DFT results

compound & space group & system & functional & remark & result \\
\hline
CH$_3$C(C)C(CH)CH$_2$(ads) → CH$_3$C(C)C(C)CH$_2$(ads) + H(ads) on the Ru(10$\bar{1}$5) surface & - & - & RPBE//rev-vdW-DF2 & not checked against measurements & reaction energy (each species adsorbed separately) -0.84 eV \\
3-atom Cu nanocluster on NH$_2$- and H-functionalized Si(100)-(2×1) (one of each per dimer, all NH$_2$ along one edge of the row) & - & lowest form found, unreacted with the surface & PBEsol & the same calculation in r2SCAN+rVV10 missed its lab check; may include a change of the surface itself; an atom lies within the surface; rests on an intact structure that is metastable against reacting with the surface; the flat form may be barely stable, or a saddle & energy per atom relative to the bulk metal 1.01 eV; binding energy per atom against free atoms (positive if bound) 3.07 eV \\
Pca2₁ Hf$_{0.5}$Zr$_{0.5}$O$_2$ with 12.5% Ce on the cation sites & - & stress-free, one quasi-random Hf14Zr14Ce4O64 cell & r2SCAN & not checked against measurements & Hill bulk modulus 207 GPa; Hill shear modulus 101 GPa \\
otherwise unpassivated Si(001)-(2×1) & - & reaction PH2* → PH* + H* (decomposition of an adsorbed fragment; the group's H moves to a surface Si atom that is two bonds from its site, and its P atom bonds to a surface Si atom that is two bonds from its site) at the two atoms of one dimer (Ge-PH2 and Ge-H), 2.36 nm² cell & transition-state theory on HSE06-D3(BJ)//r²SCAN+rVV10 & r2SCAN+rVV10 missed its lab check on barriers; a bare dimer is flat rather than buckled in some state & log10 of the rate constant of crossing the barrier in s⁻¹ (400 °C) 5.5; log10 of the rate constant of crossing the barrier in s⁻¹ (600 °C) 7.1; log10 of the rate constant of crossing the barrier in s⁻¹ (800 °C) 8.2; log10 of the rate constant of crossing the barrier in s⁻¹ (1000 °C) 8.9 \\
Mo(CO)₆ on TiN(111) with the next N layer replaced by a full layer of O & - & coverage 1.08 per nm², intact & r²SCAN+rVV10 & an idealized termination & deformation energy of the surface 0.00 eV; deformation energy of the adsorbate 0.01 eV; interaction energy of the deformed adsorbate and surface -0.47 eV; nonlocal dispersion term of the adsorption energy -0.40 eV \\
unmodified tungsten (110) & - & ordered monolayer of the sulfonic acid C12H26O3S (R-SO3H → RSO3* + ½ H2, R = dodecyl), 4.04 molecules per nm², 2 per cell & BEEF-vdW on rev-vdW-DF2 geometries & not checked against measurements & reaction energy per molecule (from the uncoated surface and the gas, negative if favourable) -2.84 eV; work function of the uncoated surface 5.07 eV \\
wet-etch reaction in which aqueous F⁻ breaks the Si-Si bond of silicon modeled as a Si(SiH$_3$)$_2$(OH)-SiH$_3$ cluster & - & 1 further explicit water, etchant at 1 mol/L, associative path & PBE0-D3(BJ)/SMD//B3LYP-D4 & this method missed its lab check; in ωB97M-V/SMD it lies below a neighboring minimum, so is no barrier from that side; with so few waters the separated reactants lie too high, so the etchant seems too reactive & Gibbs energy of the third transition state relative to the separated reactants (H transfer, 25 °C) 16.7 kJ/mol \\
underdense amorphous InGaZnO$_4$ of density 4.75 g/cm³ & - & O atom (neighbours Ga at 1.80 Å (which has 3 O), Ga at 1.86 Å (4 O), Zn at 2.01 Å (4 O); 2.18 Å from the defect) at an O vacancy (charge +2; the missing O was bonded to 1 In, 1 Ga and 1 Zn; nearest metals Zn at 1.9 Å, In at 2.2 Å, Ga at 2.5 Å, Ga at 3.2 Å and Ga at 3.3 Å) & r²SCAN with half a core hole & such values missed their lab check; a learned potential made the glass & shift of the onset of the O K-edge absorption (relative to the same atom without the defect) 0.15 eV; shift of the centroid of the O K-edge absorption (relative to the same atom without the defect) 0.03 eV \\
heavily B-doped 4H-SiC (P6_3mc) with 2.08% substitution on the Si sublattice (1.0×10²¹ cm⁻³) & - & periodic array of neutral dopants, site beside 4 C (hexagonal), at the undoped r2SCAN lattice, site symmetry 3m, no spin-orbit coupling & HSE06 on r²SCAN geometries & this method missed its lab check; another form is close in energy, and other methods may prefer it & optical effective mass (undoped host with as many holes in rigid bands) 1.03 m_e; unscreened plasma energy (undoped host with as many holes in rigid bands) 1.16 eV \\
anatase cell of 8 TiO$_2$ units in which antimony replaces 1 of the titanium atoms and nitrogen replaces 1 of the oxygen atoms & - & lowest arrangement found, stress-free, space group Cm, the ideal anatase cell's axes a ≤ b & PBEsol on r²SCAN+rVV10 geometries & not checked against measurements & mean Born effective charge of O along a -3.16 e; mean Born effective charge of O along b -3.00 e; mean Born effective charge of O along c -2.75 e; mean Born effective charge of N along a -1.24 e; mean Born effective charge of N along b -4.63 e; mean Born effective charge of N along c -3.53 e \\
gas-phase electron–SiHCl$_2$ collision process yielding the SiHCl⁺ fragment ion, a neutral Cl atom and 2 free electrons & - & - & r²SCAN-D4//ωB97X-D3(BJ) & not checked against measurements & thermochemical threshold energy at 0 K 12.58 eV \\
Al$_3$Zr & I4/mmm, No. 139 & Zr self-interstitial, D023 structure & r²SCAN + transition-state theory with r²SCAN vibrations & this method missed its lab check on diffusion in compounds; its lowest form is Zr on Al's site plus Al interstitial & log10 of the defect's own diffusion coefficient in cm²/s at 300 °C (in the basal plane) -18.1 \\